Calculated properties

formula, space group, system, functional, result, experimental value
3R-CuInO2, -, "Sc_In, 1 of 7 replaced", PBEsol, a-axis length 3.298 Å; cell length c 17.27 Å; average distance from the dopant site to its 6 nearest neighbors 2.128 Å; relative change in mean atomic volume -0.958 %, -
WHfS2Te2, P-6m2, "Bi_Te, 1 of 8 replaced", PBE+D3(BJ), a-axis length 3.480 Å; cell length c 12.88 Å; average distance from the dopant site to its 3 nearest neighbors 2.923 Å; relative change in mean atomic volume -0.216 %, -
WC-type NbN, -, -, PBE, a-axis length 2.954 Å; cell length c 2.875 Å; density 8.169 g cm⁻³; mean nearest-neighbour distance 2.231 Å; minimum distance between any two atoms 2.231 Å, "a = 2.95 Å (WC type, Nb-rich limit of homogeneity range); NbN (phase not stated): density = 8.4 g/cm³ (298 K)"
Ga3P2As, Cm, "S substituting for As (site 2 of 2), 1 in 6", r2SCAN, a-axis length 12.90 Å; unit-cell edge length b 3.898 Å; cell length c 11.07 Å; average distance from the dopant site to its 4 nearest neighbors 2.454 Å; relative change in mean atomic volume -0.237 %, -
Fe9Co7, Pm-3m, "Al_Co (site 3 of 3), 1 of 14 replaced", PBE, a-axis length 5.714 Å; average distance from the dopant site to its 8 nearest neighbors 2.517 Å; relative change in mean atomic volume 0.360 %, -
zinc-blende CdTe, F-43m, "Sb substituting for Cd, 1 in 16", r2SCAN, a-axis length 6.602 Å; average distance from the dopant site to its 4 nearest neighbors 3.048 Å; relative change in mean atomic volume 2.015 %, -
ordered In0.5Ga0.5Sb, P3m1, "Se_Sb (next to 3 Ga and 1 In), doped with 12.5% selenium", PBEsol, a-axis length 4.469 Å; cell length c 7.254 Å; average distance from the dopant site to its 4 nearest neighbors 2.687 Å; relative change in mean atomic volume -0.691 %, -
ordered Ge2.5Si0.5N4, R-3m, "Bi_Ge (4-fold site), 1 of 10 replaced", r2SCAN, a-axis length 5.864 Å; cell length c 14.36 Å; average distance from the dopant site to its 4 nearest neighbors 2.120 Å; relative change in mean atomic volume 5.613 %, -
ordered Sn0.5Si0.5O2, P21, -, r2SCAN, a-axis length 5.321 Å; unit-cell edge length b 4.244 Å; cell length c 7.739 Å, -
Zn2LaCP, P4mm, -, PBE, a-axis length 3.975 Å; cell length c 5.879 Å; density 5.590 g cm⁻³; mean nearest-neighbour distance 2.286 Å; P–neighbour distance averaged over the 8 closest atoms 2.851 Å, -
ordered Al0.5In1.5S3, R3, "Sn_Al, 1 of 4 replaced", PBEsol, a-axis length 6.480 Å; cell length c 17.43 Å; average distance from the dopant site to its 6 nearest neighbors 2.629 Å; relative change in mean atomic volume 2.444 %, -
pyrite PdSe2, -, "Ag_Pd, 1 of 8 replaced", PBEsol, a-axis length 6.189 Å; average distance from the dopant site to its 6 nearest neighbors 2.700 Å; relative change in mean atomic volume 1.801 %, -